Computed values

Cd5Se4Te (R3m, #160) was studied in r²SCAN, where its hole effective mass (harmonic mean over directions) equals 0.276 m_0.